Computed values

r2SCAN on HSE06 geometries gives Zn on Si's site next to interstitial Cu in diamond cubic Si (space group Fd-3m) (charge +1, spin 1, about C3v symmetry, nucleus: Si with 1 Zn at 2.27 Å and 3 Si at 2.33 Å, 4.11 Å from the atom with the most spin) (remark: the ground state is unsure; probably depends on the cell's size; the isotropic part lacks core polarization) an isotropic hyperfine constant a(²⁹Si) of 2.93 MHz and a ²⁹Si dipolar hyperfine coupling T (A∥ = a_iso + 2T) of 0.90 MHz.
PBEsol on HSE06 geometries predicts that a substitutional As impurity at the Si site next to the C vacancy in 4H-carborundum (4H polytype, charge +2, spin 1/2, on the hexagonal site of C and the hexagonal site of Si, about C3v symmetry, nucleus: Si with 3 C at 1.84 to 1.85 Å, 3.18 Å from the atom with the most spin, mean of 3 alike) (remark: the isotropic part lacks core polarization) has an isotropic hyperfine constant a(²⁹Si) of -43.3 MHz and a ²⁹Si dipolar hyperfine coupling T (A∥ = a_iso + 2T) of -10.9 MHz.